First-principles data

Compound & System & Theory & Remark & Result \\
\hline
reaction Cu(P(CH3)3)(Cp)* → Cu(cyclo[CCHCHCHCH])(P(CH3)3)* + H* on Al-terminated θ-CuAl2(001) precovered with 21.9 Cu per nm² & periodic surface cell of 1.83 square nanometres & harmonic transition-state theory on RPBE//rev-vdW-DF2 & an adsorbate's ring lies on the surface, and has nearly left its metal; it may split as it lands; the layer has a lower arrangement that the search missed; the surface itself rearranges; the layer is metastable; may be too fast, as any rise to the separated fragments isn't counted & decadic logarithm of the forward rate coefficient in s⁻¹ at 200 °C -2.2; decadic logarithm of the forward rate coefficient in s⁻¹ at 300 °C 0.4; decadic logarithm of the forward rate coefficient in s⁻¹ at 400 °C 2.2 \\
formation of C5H5* and SiH* from cyclo[CH(SiH)CHCHCHCH]* on silicon-terminated HfSi(210) (axis convention b < c < a) & - & harmonic transition-state theory on optB88-vdW//rev-vdW-DF2 & the same calculation in rev-vdW-DF2 missed its lab check on barriers & decadic logarithm of the forward rate coefficient in s⁻¹ at 200 °C 7.9; decadic logarithm of the forward rate coefficient in s⁻¹ at 300 °C 8.9; decadic logarithm of the forward rate coefficient in s⁻¹ at 400 °C 9.6; log10(k_rev/s⁻¹) at 300 °C, per site at unit coverages 5.2 \\
the reaction AlH3F* + ZrF3* → ZrHF3* + AlH2F* on Al-terminated D023-ZrAl3(110) & - & harmonic transition-state theory on rev-vdW-DF2 & this method missed its lab check on barriers & log10 of the forward rate coefficient in s⁻¹ per surface site at 200 °C, for unit coverages of the reactants 10.8; log10 of the forward rate coefficient in s⁻¹ per surface site at 300 °C, for unit coverages of the reactants 11.3; log10 of the forward rate coefficient in s⁻¹ per surface site at 400 °C, for unit coverages of the reactants 11.6; log10(k_rev/s⁻¹) at 300 °C, per site at unit coverages 4.7 \\
*CH₃Cl → *CH₃ + *Cl on Ni₂Al₃(10-11) (Al-terminated) & - & harmonic transition-state theory on optB88-vdW//rev-vdW-DF2 & the same calculation in rev-vdW-DF2 missed its lab check on barriers & decadic logarithm of the forward rate coefficient in s⁻¹ at 200 °C 11.6; decadic logarithm of the forward rate coefficient in s⁻¹ at 300 °C 11.8; decadic logarithm of the forward rate coefficient in s⁻¹ at 400 °C 12.0; log10(k_rev/s⁻¹) at 300 °C, per site at unit coverages -12.0; log10 of the reactive sticking coefficient at 300 °C 0.0 \\
reaction CH3OH* → CH3* + OH* on Ir(211) precovered with 1.6 hfac per nm² & 1.82 nm² cell, hfac: hexafluoroacetylacetonate & harmonic transition-state theory on rev-vdW-DF2 & this method missed its lab check on clean surfaces' barriers & decadic logarithm of the forward rate coefficient in s⁻¹ at 200 °C -2.8; decadic logarithm of the forward rate coefficient in s⁻¹ at 300 °C 0.1; decadic logarithm of the forward rate coefficient in s⁻¹ at 400 °C 2.1; log10(k_rev/s⁻¹) at 300 °C, per site at unit coverages -5.8 \\
reaction Ru(C2H5)Cp(CO)2* → Ru(cyclo[CCHCHCHCH])(C2H5)(CO)2* + H* on Ru(0001) precovered with 7.5 CO per nm² & periodic surface cell of 1.59 square nanometres & harmonic transition-state theory on r2SCAN+rVV10//rev-vdW-DF2 & the same calculation in rev-vdW-DF2 missed its lab check on clean surfaces' barriers; may be too fast, as any rise to the separated fragments isn't counted & decadic logarithm of the forward rate coefficient in s⁻¹ at 200 °C 8.9; decadic logarithm of the forward rate coefficient in s⁻¹ at 300 °C 9.5; decadic logarithm of the forward rate coefficient in s⁻¹ at 400 °C 10.0; log10(sr) at 300 °C, with sr the reactive sticking coefficient without blocking by the layer 0.0 \\
CoH(PF₃)₄* → CoH(PF₃)₃* + PF₃* on the Co/Si-terminated CoSi(100) surface with 20.5 preadsorbed Co atoms/nm² & periodic surface cell of 1.56 square nanometres & harmonic transition-state theory on optB88-vdW//rev-vdW-DF2 & the same calculation in rev-vdW-DF2 missed its lab check on clean surfaces' barriers; it may split as it lands; the path may rise further; only an estimate, as no saddle converged; may be too fast, as any rise to the separated fragments isn't counted; further bonds break past the saddle & decadic logarithm of the forward rate coefficient in s⁻¹ at 200 °C 9.2; decadic logarithm of the forward rate coefficient in s⁻¹ at 300 °C 9.9; decadic logarithm of the forward rate coefficient in s⁻¹ at 400 °C 10.3 \\
Hf(NH₂)Br₂* dissociation into HfBr₂* and NH₂* on the Hf/N-terminated HfN(100) surface & - & harmonic transition-state theory on optB88-vdW//rev-vdW-DF2 & the same calculation in rev-vdW-DF2 missed its lab check on barriers & decadic logarithm of the forward rate coefficient in s⁻¹ at 200 °C 2.8; decadic logarithm of the forward rate coefficient in s⁻¹ at 300 °C 4.6; decadic logarithm of the forward rate coefficient in s⁻¹ at 400 °C 5.8; log10(k_rev/s⁻¹) at 300 °C, per site at unit coverages 9.1 \\
splitting of Si₃H₈* into SiH₃SiHSiH₃* and H* on Si-terminated RhSi(011) in the MnP structure type, indexed with b < a < c, precovered by 12.6 Si per square nanometre & periodic surface cell of 1.58 square nanometres & harmonic transition-state theory on RPBE//rev-vdW-DF2 & the search may have missed a lower arrangement of the layer; the reactant is unbound in this method, so this means little & decadic logarithm of the forward rate coefficient in s⁻¹ at 200 °C 9.2; decadic logarithm of the forward rate coefficient in s⁻¹ at 300 °C 9.7; decadic logarithm of the forward rate coefficient in s⁻¹ at 400 °C 10.0 \\
reaction [CH3][N]1[Si]2[N]([CH3])[C]12[CH3]* → cyclo[C(CH3)N(CH3)SiN(CH3)]* on Ni/Si-terminated NiSi(010) (axes b < a < c) & - & harmonic transition-state theory on RPBE//rev-vdW-DF2 & further bonds break past the saddle & decadic logarithm of the forward rate coefficient in s⁻¹ at 200 °C 0.9; decadic logarithm of the forward rate coefficient in s⁻¹ at 300 °C 2.5; decadic logarithm of the forward rate coefficient in s⁻¹ at 400 °C 3.6; log10 of the reverse rate coefficient in s⁻¹ at 300 °C 13.1 \\
(CH₃)₂NNH₂(ads) → CH₃N(CH₂)NH₂(ads) + H(ads) on Rh(111) with 1.3 nm⁻² of preadsorbed hexafluoroacetylacetonate & 1.57 nm² cell, hfac: hexafluoroacetylacetonate & harmonic transition-state theory on r2SCAN+rVV10//rev-vdW-DF2 & the same calculation in rev-vdW-DF2 missed its lab check on clean surfaces' barriers; the slab's lower magnetic state isn't used; may be too fast, as any rise to the separated fragments isn't counted & decadic logarithm of the forward rate coefficient in s⁻¹ at 200 °C 7.1; decadic logarithm of the forward rate coefficient in s⁻¹ at 300 °C 8.1; decadic logarithm of the forward rate coefficient in s⁻¹ at 400 °C 8.7 \\
the reaction BHOC(CH3)(CHC(CH3)(O))* → BOC(CH3)(CHC(CH3)(O))* + H* on Mo(111) & - & harmonic transition-state theory on optB88-vdW//rev-vdW-DF2 & the same calculation in rev-vdW-DF2 missed its lab check on barriers & decadic logarithm of the forward rate coefficient in s⁻¹ at 200 °C 11.5; decadic logarithm of the forward rate coefficient in s⁻¹ at 300 °C 11.8; decadic logarithm of the forward rate coefficient in s⁻¹ at 400 °C 12.0; log10(k_rev/s⁻¹) at 300 °C, per site at unit coverages 10.4 \\